formula	case	method	remark	⁶⁹Ga isotropic hyperfine coupling [MHz]	axial hyperfine coupling constant b of ⁶⁹Ga (with A∥ = a + 2b) [MHz]
alpha-GaN	Cd substituting for Ga (Cd_Ga), charge 0, spin 1/2, about Cs symmetry, nucleus: Ga with 4 N at 1.94 to 1.95 Å, 3.52 Å from the atom with the most spin	DFT-HSE06	the isotropic part lacks core polarization	-15.1	0.40